Simulation summary

| crystal | space group | case | method | computed band gap [eV] |
|---|---|---|---|---|
| tetragonal CaIrGa3 | I4mm | lattice parameters set to CaIrSn3 values | LDA | 0.00 |
| orthorhombic aluminum vanadate | Cmcm | - | r2SCAN | 3.53 |